First-principles data

compound, symmetry, theory, result
Ba₂Pt₂Au, "C2/c, #15", DFT-r2SCAN, "real permittivity ε′ at 633 nm 5.7; optical dielectric constant (imaginary part, 633 nm) 14"
TlY(SO₄)₂, "C2/m, #12", DFT-r2SCAN, formation energy per atom -2.05 eV/atom
SrBiCuOSe₂, "P2₁/m, #11", DFT-r2SCAN, electron m* (∥ b) 0.16 m_0; effective mass of electrons along the crystallographic a axis 1.9 m_0; out-of-plane (⊥ ab) electron effective mass m* 16 m_0
La4Rh2Ir, Fdd2, DFT-r2SCAN, bulk modulus K 59 GPa